Computed values

HSE12 run on ScHfTe4 (No. 10), free-standing 2D crystal, 1 monolayer finished: density of states within about 0.2 eV of the Fermi level = 0.219 states/eV per atom
r2SCAN meta-GGA run on Cu6Al (R-3m) finished: density of states within about 0.2 eV of the Fermi level = 0.296 states/eV per atom